Calculated properties

DFT-r2SCAN gives Cs2GeCl5I (I4mm, No. 107) (+1.5% biaxial strain in the (110) plane, other dimensions held) a mean NN distance of 2.686 Å, a smallest first-neighbour distance of chlorine of 2.293 Å and a distance from chlorine to the furthest atom in its first coordination sphere of 2.336 Å.